Calculated properties

Q: What does r²SCAN give for tetragonal AuPt9Rh2 (#123)?
A: The nearest-neighbour bond length d(Rh–Pt) is 2.75 Å, the smallest platinum–platinum separation d_min is 2.76 Å and the nearest-neighbour bond length d(Pt–Au) is 2.78 Å.

Task: estimate the r²SCAN result for tetragonal Zn4CuPd5 (#123).
Answer: bare conduction-electron plasma energy Ep 6.34 eV, lowest bare plasma energy over all polarisations 5.41 eV, plasmonic FOM (−Re ε/Im ε) at 633 nm 0.67, solar absorptance of an opaque sample 33 %, visible light transmittance of a 10 nm film 35 % and width of the photon-energy range with hyperbolic dispersion 0.00 eV

Q: What does r²SCAN give for orthorhombic AgCu3 (#63)?
A: The real part of the relative permittivity at 633 nm is -11 and the imaginary relative permittivity (2nk) at 633 nm is 6.3.

Q: What does r²SCAN give for monoclinic IrZnBaO5 (#15)?
A: The number of electrons in occupied 5p states per Ba atom is 5.9, the Ba 5p-band center vs. VBM (occupied states) is -10.71 eV, the number of electrons in occupied 3d states per Zn atom is 9.9, the Zn 3d-band center vs. VBM (occupied states) is -5.24 eV, the number of electrons in occupied 5d states per Ir atom is 6.1 and the Ir 5d-band center vs. VBM (occupied states) is -4.99 eV.